Calculated properties

## Sr$_{2}$AuSb (strontium gold antimonide) in No. 225
derived from a search for surface states (r²SCAN) results
fraction of the bulk semilocal band gap retained at the surface: 93 %

## Sc3GeN2 in P63/mmc, interstitial F
revTPSS results
F binding energy (one added atom): 2.48 eV
volume occupied by a single inserted F atom: 6.7 Å³
difference in total cell magnetic moment (with minus without one interstitial F atom): 0.00 μ_B